DFT results

* zinc blende ZnTe, hydrogen in an interstitial position (Hᵢ), M_tot = 0 μ_B at q = +1, M_tot = 1 μ_B at q = 0: r2SCAN meta-GGA (remark: one charge is never the lowest (negative U); this method missed its lab check) transition level above valence band (+1/0) 1.22 eV, transition level below conduction band (+1/0) 0.58 eV
* ZrSiO4 [I41/amd], Mo on Zr's site: DD-RSH-CAM (remark: less sure for a partly filled d or f shell; the carriers may be the host's own; a charge may not be stable) transition level above valence band (-1/-2) 6.92 eV, transition level below conduction band (-1/-2) 1.08 eV